## ZnInGaZrN4 (Pm, monoclinic)
r²SCAN results
theoretical energy gap: 0.82 eV

## tantalum tungsten oxide Ta2WO8 (Cm, monoclinic)
GGA-PBEsol results
cell volume per atom: 13.8 Å³ per atom

## Zn2SSe (P-4m2, tetragonal), +1.6% biaxial strain parallel to (001)
optB88-vdW results
cell volume per atom: 22.3 Å³ per atom

## Ag-In-Sn compound AgInSn2 (P4/mmm, tetragonal)
r²SCAN results
wavenumber of the lowest-lying optical phonon at the Brillouin zone centre (negative if imaginary): 24.05 cm-1

## Ti-Au-Al compound TiAuAl2 (P4/mmm, tetragonal)
r²SCAN results
density of electronic states g(E) within roughly 0.2 eV on either side of the Fermi level: 0.434 states/eV per atom
average band velocity magnitude at EF: 5.288 10⁵ m/s

## Cs3TeO4F (P-43m)
r²SCAN results
enthalpy of formation: -1.82 eV atom⁻¹

## ScPO4 (Cmmm, orthorhombic)
HSE06+BSE results
refractive index n at 589 nm with electron-hole interaction: 2.036

## calcium magnesium phosphide CaMg5P4 (P-3m1, trigonal)
GGA-PBEsol results
cell volume per atom: 20.2 Å³ per atom